Crystal & Symmetry & Case & Functional & Result \\
\hline
NbVHf2N4 & P3m1 & - & AM05 & density of states within about 0.2 eV of the Fermi level 0.376 states/eV per atom \\
InRu3Zr2 & P4/mmm & on the lattice of Ta2Ru3In & r2SCAN & density of states within about 0.2 eV of the Fermi level 0.340 states/eV per atom; Drude plasma energy (mean over directions) 4.894 eV; Drude plasma energy (in the basal plane) 4.977 eV; Drude plasma energy (along c) 4.725 eV; resistivity times mean free path, ρλ (mean over directions) 14.46 10⁻¹⁶ Ω m²; resistivity times mean free path, ρλ (in the basal plane) 14.79 10⁻¹⁶ Ω m² \\
CuNiPdSi & I-4m2 & on the lattice of PdNiCuGa & PBEsol & density of states within about 0.2 eV of the Fermi level 0.516 states/eV per atom; mean Fermi velocity 5.422 10⁵ m/s; largest spin moment on one atom 0.000 μB; Drude plasma energy (mean over directions) 6.620 eV; Drude plasma energy (in the basal plane) 5.811 eV; Drude plasma energy (along c) 7.996 eV \\
SnGa4 & C2/m & - & OFR2 & density of states within about 0.2 eV of the Fermi level 0.318 states/eV per atom \\